First-principles data

bare W(110) surface, HfCl4 adsorbed on a full inhibitor layer of aniline (bound by aniline → C6H6N* + ½ H2; 2.7 per nm²), less one molecule per cell,, slab cell with a surface area of 1.48 nm² by rev-vdW-DF2//r2SCAN+rVV10 (remark: not checked against measurements) -> molecular adsorption energy (negative if bound) -2.31 eV
bare TiN(100), RuO4 adsorbed on a full inhibitor layer of 1-hexyne (bound by BuCCH → C6H9* + ½ H2; 5.6 per nm²), 1.78 nm² cell by rev-vdW-DF2//r2SCAN+rVV10 (remark: not checked against measurements; it binds more strongly between the inhibitors; its electronic state is in doubt; the adsorbed precursor is ionized, so this holds only at about one per cell) -> molecular adsorption energy (negative if bound) -0.69 eV
GaN(0001), with OH on three in four of the top Ga atoms and H2O on the rest, MoCl5 adsorbed, 1.05 nm² cell by rev-vdW-DF2//r2SCAN+rVV10 (remark: not checked against measurements; a lower, reacted state exists; includes a surface proton's move; the polar slab has an unscreened field; the slab has a lower form) -> molecular adsorption energy (negative if bound) -1.69 eV
AlN(0001), with NH2 on three in four of the top Al atoms and NH3 on the rest, carrying the product of Ru(dmbd)(CO)3 → Ru(dmbd)(CO)2* + CO, H2 adsorbed, 1.00 nm² cell by r2SCAN+rVV10 (remark: not checked against measurements; the polar slab has an unscreened field; the precursor's own reaction is doubtful) -> molecular adsorption energy (negative if bound) -0.08 eV
bare Ru(0001), HfCl4 adsorbed on a full inhibitor layer of 1-octanethiol (bound by OctSH → C8H17S* + ½ H2; 5.7 per nm²), 1.57 nm² cell by r2SCAN+rVV10 (remark: not checked against measurements) -> molecular adsorption energy (negative if bound) -0.29 eV
bare Cu(111) surface, (1-ethyl-1,4-cyclohexadiene)(ethylbenzene)ruthenium adsorbed on a full inhibitor layer of aniline (bound by aniline → C6H6N* + ½ H2; 5.4 per nm²), slab cell with a surface area of 1.48 nm² by optB88-vdW//r2SCAN+rVV10 (remark: not checked against measurements) -> molecular adsorption energy (negative if bound) -0.92 eV
Si(100)-(2×1), with one H on each dimer atom, carrying the product of Si-H* + Ru(C6H6)(chd) → Si-Ru(C6H6)(chd·H)*, H2 adsorbed, slab cell with a surface area of 1.18 nm² by rev-vdW-DF2//r2SCAN+rVV10 (remark: not checked against measurements) -> molecular adsorption energy (negative if bound) -0.08 eV
amorphous Si3N4 with surface densities of 4.3 NH2 and 4.3 NH per nm², Mo(CO)6 adsorbed on a full inhibitor layer of octylphosphonic acid (bound by OctPO3H2 + NH2* → PC8H18O3* + NH3; 4.3 per nm²), slab cell with a surface area of 1.16 nm² by optB88-vdW//r2SCAN+rVV10 (remark: not checked against measurements; one patch of a glass that a learned potential made; the slab has a lower form) -> molecular adsorption energy (negative if bound) -0.63 eV
non-crystalline RuO2 skin on Ru(0001) carrying 3.8 OH groups per nm² (native oxide of ruthenium, modelled), dicarbonyl(cyclopentadienyl)(ethyl)ruthenium adsorbed, slab cell with a surface area of 1.57 nm² by r2SCAN+rVV10 (remark: not checked against measurements; one patch of a glass that a learned potential made) -> molecular adsorption energy (negative if bound) -1.13 eV
a-SiO2 with an OH site density of 4.1 sites/nm², H2 adsorbed on a full inhibitor layer of butyl(dimethylamino)dimethylsilane (bound by SiMe2(nBu)(NMe2) + H* → SiC6H15* + C2H7N; 2.1 per nm²), slab cell with a surface area of 1.45 nm² by rev-vdW-DF2//r2SCAN+rVV10 (remark: r2SCAN+rVV10 missed its lab check on layers' densities and losses; one patch of a glass that a learned potential made; the slab has a lower form) -> molecular adsorption energy (negative if bound) -0.02 eV
a-HfO2 with an OH site density of 6.7 sites/nm², MoCl5 adsorbed on a full inhibitor layer of trimethoxy(propyl)silane (bound by Si(nPr)(OMe)3 + H* → SiC5H13O2* + CH4O; 2.5 per nm²), slab cell with a surface area of 1.19 nm² by rev-vdW-DF2//r2SCAN+rVV10 (remark: not checked against measurements; one patch of a glass that a learned potential made) -> molecular adsorption energy (negative if bound) -0.59 eV
bare Mo(110) surface, H2 adsorbed on a full inhibitor layer of 2,2,6,6-tetramethyl-3,5-heptanedione (enol) (bound by Hthd → C11H19O2* + ½ H2; 1.3 per nm²), slab cell with a surface area of 1.54 nm² by optB88-vdW//r2SCAN+rVV10 (remark: r2SCAN+rVV10 missed its lab check on layers' densities and losses; a bond of the adsorbed molecule is much longer than in the gas) -> molecular adsorption energy (negative if bound) -0.31 eV
amorphous WO3 slab with a surface OH density of 4.1 per nm², modeling the native oxide on tungsten, bis(ethylbenzene)molybdenum adsorbed, slab cell with a surface area of 1.46 nm² by r2SCAN+rVV10 (remark: not checked against measurements; an electron probably moves on adsorption; one patch of a glass that a learned potential made; the adsorbed molecule is an ion) -> molecular adsorption energy (negative if bound) -1.76 eV
bare Rh(111) surface, MoO2Cl2 adsorbed on a full inhibitor layer of butanethiol (bound by BuSH → C4H9S* + ½ H2; 7.0 per nm²), slab cell with a surface area of 0.99 nm² by rev-vdW-DF2//r2SCAN+rVV10 (remark: not checked against measurements; its electronic state is in doubt; r2SCAN+rVV10's magnetism here may be an artefact) -> molecular adsorption energy (negative if bound) -0.42 eV
a-Al2O3 with an OH site density of 7.2 sites/nm², MoO2Cl2 adsorbed on a full inhibitor layer of trimethoxy(phenyl)silane (bound by SiPh(OMe)3 + H* → SiC8H11O2* + CH4O; 1.8 per nm²), slab cell with a surface area of 1.11 nm² by rev-vdW-DF2//r2SCAN+rVV10 (remark: not checked against measurements; one patch of a glass that a learned potential made; the slab has a lower form) -> molecular adsorption energy (negative if bound) -0.53 eV
bare C54 TiSi2(001) surface, MoO2Cl2 adsorbed on a full inhibitor layer of aniline (bound by aniline → C6H6N* + H*; 4.5 per nm²), less one molecule per cell,, slab cell with a surface area of 1.57 nm² by r2SCAN+rVV10 (remark: not checked against measurements; a ligand has nearly transferred in the adsorbed state; includes a rearrangement of the surface; the slab has a lower form) -> molecular adsorption energy (negative if bound) -2.60 eV
amorphous MoO3 with an OH density of 4.1 nm⁻², as a model of native Mo oxide, H2 adsorbed on a full inhibitor layer of butanethiol (bound by BuSH + OH* → C4H9S* + H2O; 4.1 per nm²), slab cell with a surface area of 1.46 nm² by r2SCAN+rVV10 (remark: this method missed its lab check on layers' densities and losses; one patch of a glass that a learned potential made) -> molecular adsorption energy (negative if bound) -0.07 eV
clean CoSi2(111) terminated by a Si-Co-Si trilayer, HfCl4 adsorbed on a full inhibitor layer of aniline (bound by aniline → C6H6N* + H*; 3.6 per nm²), slab cell with a surface area of 1.10 nm² by rev-vdW-DF2//r2SCAN+rVV10 (remark: not checked against measurements) -> molecular adsorption energy (negative if bound) -0.51 eV
bare Co(0001) surface, H2 adsorbed on a full inhibitor layer of acetic acid (bound by AcOH → C2H3O2* + ½ H2; 6.8 per nm²), slab cell with a surface area of 1.47 nm² by optB88-vdW//r2SCAN+rVV10 (remark: r2SCAN+rVV10 missed its lab check on layers' densities and losses; includes a rearrangement of the surface) -> molecular adsorption energy (negative if bound) 0.14 eV